Calculated properties

Crystal & Symmetry & Method & Result \\
\hline
SnZnTlCl$_5$ & C2/c, #15 & r2SCAN+rVV10 & barycentre of the filled part of the Sn 5s band referenced to the valence band edge E$_v$ -4.61 eV; Sn 5p orbital occupancy per atom 1.3; Cl 3p orbital occupancy per atom 5.5; barycentre of the filled part of the Cl 3p band referenced to the valence band edge E$_v$ -2.81 eV \\
SnAgBr$_3$ & P2$_1$/m, #11 & r2SCAN+rVV10 & barycentre of the filled part of the Br 4p band referenced to the valence band edge E$_v$ -2.51 eV \\
NaKGe$_2$Cl$_6$ & C2/c, #15 & r2SCAN+rVV10 & barycentre of the filled part of the Cl 3p band referenced to the valence band edge E$_v$ -2.30 eV \\
GaRb$_3$S$_3$ & C2/m, #12 & r2SCAN+rVV10 & barycentre of the filled part of the S 3p band referenced to the valence band edge E$_v$ -1.03 eV \\
UAg$_2$S$_3$ & C2/m, #12 & r2SCAN meta-GGA & barycentre of the filled part of the S 3p band referenced to the valence band edge E$_v$ -3.34 eV \\
Sn$_2$BaS$_4$ & Pnma, #62 & r2SCAN+rVV10 & barycentre of the filled part of the S 3p band referenced to the valence band edge E$_v$ -2.60 eV \\
Bi$_2$Ag$_2$S$_3$Cl$_2$ & P$\bar{1}$, #2 & r2SCAN meta-GGA & barycentre of the filled part of the S 3p band referenced to the valence band edge E$_v$ -2.69 eV; Cl 3p orbital occupancy per atom 5.6; barycentre of the filled part of the Cl 3p band referenced to the valence band edge E$_v$ -2.68 eV \\
RbPuGe2Cl8 & P-1 & r2SCAN+U & barycentre of the filled part of the Ge 4s band referenced to the valence band edge E$_v$ -5.79 eV; Ge 4p orbital occupancy per atom 1.5; Cl 3p orbital occupancy per atom 5.4; barycentre of the filled part of the Cl 3p band referenced to the valence band edge E$_v$ -2.60 eV \\
MnPa2S6 & Pnnm & r2SCAN+rVV10 & barycentre of the filled part of the S 3p band referenced to the valence band edge E$_v$ -2.54 eV \\
ZrAg$_2$Rb$_2$SeS$_3$ & P1, #1 & r2SCAN+rVV10 & barycentre of the filled part of the Se 4p band referenced to the valence band edge E$_v$ -1.91 eV; S 3p orbital occupancy per atom 4.9; barycentre of the filled part of the S 3p band referenced to the valence band edge E$_v$ -2.27 eV \\
Hf$_2$LiK$_3$Te$_6$ & C2/m, #12 & r2SCAN+rVV10 & barycentre of the filled part of the Te 5p band referenced to the valence band edge E$_v$ -2.07 eV \\
GaAgTeSe & I2$_1$2$_1$2$_1$, #24 & r2SCAN+rVV10 & barycentre of the filled part of the Te 5s band referenced to the valence band edge E$_v$ -11.23 eV; Te 5p orbital occupancy per atom 4.4; barycentre of the filled part of the Te 5p band referenced to the valence band edge E$_v$ -2.61 eV; Se 4p orbital occupancy per atom 4.6; barycentre of the filled part of the Se 4p band referenced to the valence band edge E$_v$ -3.09 eV \\